compound & space group & system & functional & remark & configurational energy (Imm2 ordering taken as zero) [meV/atom] \\
\hline
Ba2Si3Ge & C222 & - & r2SCAN & doubtful: it includes the strain energy of another functional's geometry & -2.538 \\
Ga3PAs2 & Cm & - & PBEsol & - & 2.093 \\
NaLaZr2O6 & Pmma & Pmma chemical order, 67% hetero-pairs & WC & doubtful: it includes the strain energy of another functional's geometry & -15.90 \\
Al3P2As & Cc & - & LDA & doubtful: it includes the strain energy of another functional's geometry & -0.390 \\
HfNb3N4 & Pmm2 & - & PET-OMat-S (machine-learned potential) & - & 0.603 \\
CdZn2Se3 & Cm & Cm order & LDA & doubtful: it includes the strain energy of another functional's geometry & 10.42 \\
Cd2ZnTe3 & Cc & - & PBEsol & - & -1.518 \\
GaScAl2O6 & Pmma & Pmma chemical order, 33% hetero-pairs & rSCAN & doubtful: it includes the strain energy of another functional's geometry & -2.227 \\
SnGe2SiO8 & Pmmn & - & LDA & doubtful: it includes the strain energy of another functional's geometry & -2.581 \\
Cu3BrI2 & Cm & Cm-type ordering & r2SCAN & doubtful: it includes the strain energy of another functional's geometry & 3.215 \\
HfTaMoC3 & C2/m & - & WC & doubtful: it includes the strain energy of another functional's geometry & -5.175 \\
Ti3MoN2 & C2221 & - & r2SCAN & doubtful: it includes the strain energy of another functional's geometry & -3.312 \\
Ga2AlN3 & Cc & - & PBEsol & - & -0.183 \\
Ga3P2As & Cm & Cm order & GFN1-xTB (tight binding) & - & 2.164 \\
AlScInN3 & C2/c & C2 order with 71% unlike pairs & PBEsol & - & -4.325 \\
In2GaN3 & Cc & - & GFN1-xTB (tight binding) & - & -2.321 \\